Computed values

r²SCAN predicts that GaPdRhZr in F-43m has an ε″ (interband, 3 eV) of 20 and an ε″ (interband, 5 eV) of 13.